formula	space group	method	computed absorption edge offset above Eg [eV]	direct absorption edge (α = 10 μm⁻¹) [eV]	optical absorption coefficient for vertical transitions at a wavelength of 589 nm [per μm]	photovoltaic efficiency limit of a 0.5 μm film from direct optical transitions [%]
Cu2CrSiS4	I-42m	r²SCAN shifted to the HSE06 gap	0.20	1.88	7.3	24.9
MoP5O15	P2_1/m, no. 11	r²SCAN+U+rVV10 shifted to the HSE06 gap	0.39	2.81	0.51	7.2
Ag2NaRbSe2	P-3m1, no. 164	r²SCAN+rVV10 shifted to the HSE06 gap	0.01	2.31	8.1	30.9
SnCr2Cs3Cl9	C2, no. 5	r²SCAN+U+rVV10 shifted to the HSE06 gap	0.06	2.72	0.00	17.9
Cd3Ca2O5	C2/m, no. 12	r²SCAN shifted to the HSE06 gap	0.92	3.70	0.00	2.1
AcKTe2	P6_3/mmc, no. 194	r²SCAN+rVV10 shifted to the HSE06 gap	0.40	3.04	0.00	5.5
arsenic pentachloride	Pmmn, no. 59	r²SCAN+rVV10 shifted to the HSE06 gap	0.39	3.51	0.00	4.4
K2ThGeTe4	P2/m	r²SCAN+rVV10 shifted to the HSE06 gap	0.47	2.55	0.31	14.5
Nb3SI6Br	P3m1, no. 156	r²SCAN+rVV10 shifted to the HSE06 gap	0.10	1.61	6.9	30.9
Np2TlK3Se6	C2/m, no. 12	r²SCAN+rVV10 shifted to the HSE06 gap	0.21	2.61	4.3	26.7
ZrCa4N4	P-1, no. 2	r²SCAN shifted to the HSE06 gap	0.57	3.31	0.00	9.0
ThTeS	Pnma, no. 62	r²SCAN+rVV10 shifted to the HSE06 gap	1.05	2.41	5.7	12.7